{"compound": "WNbSe3Te", "space_group": "P3m1", "system": "under biaxial strain of +1.5% in the (0001) plane", "method": "DFT (LDA)", "N(E) within ~0.2 eV of E_F [states/eV per atom]": 0.596}
{"compound": "NaCl-type ScS", "method": "revPBE", "N(E) within ~0.2 eV of E_F [states/eV per atom]": 0.508, "⟨v_F⟩ [10⁵ m/s]": 7.545}